DFT results

Q: What does r²SCAN+D3(BJ) give for C6H2B2Cl2O4 [P-1, triclinic] (1 GPa)?
A: The first-shell B bond distance (max.) is 1.380 Å.

Q: What does PBEsol give for Sr2CoB2O6 [C2/m] (-1.5% biaxial strain in the (001) plane)?
A: The first-shell B bond distance (max.) is 1.388 Å and the strain along the (001) plane normal is 1.475 %.

Task: estimate the r2SCAN result for BAlN2 [Pca21, orthorhombic] (-3% (001) biaxial strain).
Answer: first-shell B bond distance (max.) 1.657 Å and strain along the (001) plane normal 2.326 %

Task: estimate the r²SCAN+rVV10 result for Ge2H12B2N2 [P21/c, monoclinic] (3 GPa).
Answer: first-shell B bond distance (max.) 1.216 Å and (V − V_0)/V_0 -14.43 %

Q: What does r2SCAN give for Ir2SrB2 [Fddd, orthorhombic]?
A: The first-shell B bond distance (max.) is 2.161 Å.

Q: What does PBEsol give for B3P2As [Pmm2, orthorhombic]?
A: The first-shell B bond distance (max.) is 2.059 Å.

Q: What does HSE06 give for NaB6C [Amm2, orthorhombic] (+1% (001) biaxial strain)?
A: The first-shell B bond distance (max.) is 1.909 Å and the strain along the (001) plane normal is -0.257 %.

Task: estimate the HSE06+D3 result for C4H12Al2B12Cl12 [P21/c, monoclinic] (3 GPa).
Answer: first-shell B bond distance (max.) 1.798 Å and (V − V_0)/V_0 -17.02 %

Task: estimate the r2SCAN result for WCrB8 [Pmn21, orthorhombic] (12 GPa).
Answer: first-shell B bond distance (max.) 2.242 Å and (V − V_0)/V_0 -4.186 %

Task: estimate the PBEsol result for Ga3B5N6Sb2 [Pm, monoclinic] (5 GPa).
Answer: first-shell B bond distance (max.) 1.545 Å and (V − V_0)/V_0 -11.13 %

Q: What does r2SCAN give for AlBPSb [Pm] (-1% biaxial strain in the (001) plane)?
A: The first-shell B bond distance (max.) is 2.299 Å and the strain along the (001) plane normal is 0.545 %.